Simulation summary

Au in Fm-3m, Se on Au's site at the coherent twin boundary on (111) by RPBE on rescaled r²SCAN geometries (VASP) (remark: not checked against measurements; a lower structure may be missing) → E_seg at the site nearest the fault plane, negative for binding -0.035 eV, segregation energy at the lowest-energy site near the fault (negative = bound) -0.037 eV
vacancy-compensated Gd-doped ZrO2 in the antipolar Pbca structure, 12.5% Gd on cation sites, 3.12% V_O on O sites, clamped to the polar phase's (001) plane at 0% biaxial strain, in its own lowest orientation, one quasi-random Zr28Gd4O62 cell by HSE06 on r²SCAN+rVV10 geometries (remark: not checked against measurements; a more distorted form of the stress-free polar phase is lower; 4f levels left out) → energy of the highest filled state with respect to the polar Pca2_1 film's, with the anions as the alignment reference -0.06 eV, CBM relative to the polar Pca21 film's CBM, anion-aligned 0.12 eV
Bi at the Σ13 (431)[-111] symmetric tilt grain boundary in bcc Mo, one solute atom per 1.01 nm² by RPBE (remark: only its sign in r2SCAN was checked against measurements) → free-surface minus interface segregation energy per solute atom (Rice-Wang, negative = embrittling), with the most stable site on either fracture surface -3.16 eV
monoclinic HfO2, nearest-neighbor Zr_Hf–S_O pair, charge +2, on the O site with 3 Hf at 2.04 to 2.14 Å by r²SCAN → O Bader charge (one atom, 3.1 Å from the defect center) -1.34 e, Hf Bader charge (one atom, 3.2 Å from the defect center) 2.63 e, mean Bader charge per atom for 3 O atoms lying 3.3 Å from the defect center -1.32 e, Bader charge of one O atom 3.4 Å from the defect center (lower value of the 2 types at that distance) -1.33 e, q_Bader(O) for one atom 3.4 Å from the defect center (higher of 2 distinct values at this distance) -1.27 e, O Bader charge (one atom, 3.8 Å from the defect center) -1.28 e
amorphous In-Zn oxide (In:Zn = 1:3), Zn atom (bonded to 5 O; to 4 O without the defect; 3.35 Å from the defect) at interstitial H (charge -1; as H on metal; nearest metals Zn at 1.6 Å, Zn at 1.9 Å, In at 2.2 Å, Zn at 3.0 Å and Zn at 3.1 Å) by LAK on r²SCAN geometries (remark: such values missed their lab check; a learned potential made the glass; usually not the lowest form at this charge; the sign means little, as η is near 1) → C_Q (e²qQ/h) of ⁶⁷Zn -10.7 MHz
clean Ta(110), intact adsorbed SiMe2(NMe2)2, coverage 0.81 per nm² by r²SCAN on r²SCAN+rVV10 geometries (remark: at best metastable, as a reacted form is lower) → work function Φ of the adsorbate/substrate system 3.08 eV
Li on Ti's site in amorphous Ti35Al15N50, mean over sites by RPBE on r²SCAN geometries (remark: not checked against measurements; a learned potential made the glass; only 1 site gave a value; sites were chosen for an easy hop of the host's atom) → migration barrier into a neighboring Ti vacancy 0.13 eV
SnSSe/HfSe2 heterobilayer, SnSSe top layer (S-Sn-Se from below) offset by 5/12 of the cell's long diagonal from AbC CaB stacking, sites lettered from the bottom, anions in capitals, strained to a common lattice, AbC AbC is at 1/3 by r²SCAN+rVV10 (remark: not checked against measurements) → stacking energy relative to AbC AbC 11.89 meV per unit cell, interlayer gap Δz between the interfacial atomic planes 3.121 Å, potential step (top vacuum minus bottom vacuum) 248.7 mV
zinc-blende GaAs in F-43m, N on As's site next to interstitial H, net spin 1 μB at charge 0 and 0 μB at charge -1, in a metastable form at charge 0 by HISS (remark: one vibration describes it poorly; the carrier changes its orbital on the way; such barriers missed their lab check, and real ones can be far lower) → classical barrier for electron capture at charge state 0 (configuration-coordinate diagram) 0.07 eV
unsupported 6-cation-layer ZrO2 (-111) slab cleaved from the monoclinic P21/c phase, with 2 H2O taken up on each face, doped with 1 Ti for Zr per 44 Å² cell, dopants in the outermost cation layer by r²SCAN+rVV10 (remark: this method missed its lab check) → Ti segregation energy relative to the film centre (negative if favourable) -0.189 eV per Ti
atomic H on Al–Co-terminated CoAl(110) in the presence of 5.5 adsorbed AlCl per nm², 0.91 nm² cell by r²SCAN+rVV10//rev-vdW-DF2 (remark: the same calculation in rev-vdW-DF2 missed its lab check on clean surfaces; the slab's lower magnetic state isn't used) → ΔE_form, H2(g) reference -0.94 eV, adsorption energy difference from the bare surface (positive if weaker) -0.09 eV
a-InGaZnO (In:Ga:Zn = 1:2:1), Ga atom (bonded to 5 O at 1.88 to 2.00 Å), defect-free, quenched sample 7 by HSE06 on r²SCAN geometries (remark: such values missed their lab check; a learned potential made the glass) → ⁷¹Ga quadrupolar coupling constant C_Q -9.5 MHz